| Compound | System | Method | Remark | Electron affinity χ [eV] |
|---|---|---|---|---|
| Ga2SeS | sheet | PW91 | doubtful | 4.2 |
| W2S3Se | sheet | MS2 | doubtful | 4.1 |
| In1 S1 | sheet, biaxial in-plane strain ε = +0.5% | HSE06@PBE | - | 3.5 |
| Y2Te2S | sheet, on the lattice of Bi2Te2S | HSE06 | - | 4.7 |
| Ge3 S2 Se4 | sheet | r2SCAN | doubtful | 5.7 |
| Mg2 S1 Se6 Sn1 | sheet | PBE+D3(BJ) | doubtful | 4.5 |
| SnCdSe2 | sheet | PBEsol | doubtful | 4.0 |
| Cd1 I2 | sheet, biaxial in-plane strain ε = -2% | PBE | - | 3.9 |
| BiSbS3 | sheet | HSE06@PBE | doubtful | 5.0 |
| WMoO6 | sheet | rVV10 | doubtful | 7.3 |
| Ga5 In1 Te6 | sheet, biaxial in-plane strain ε = +1.2% | PBE0@PBE | - | 3.1 |
| Se1 Te1 W1 | sheet, biaxial in-plane strain ε = -1% | PBEsol | doubtful | 3.9 |
| S1 Se1 W1 | sheet, biaxial in-plane strain ε = +3% | AM05 | doubtful | 3.8 |
| Al1 I3 | sheet | HSE06+D3(BJ) | - | 3.6 |
| Bi2 S3 | sheet | HSE06 | - | 5.1 |
| Ge1 Sb2 Se2 Te2 | sheet | PBEsol | doubtful | 5.0 |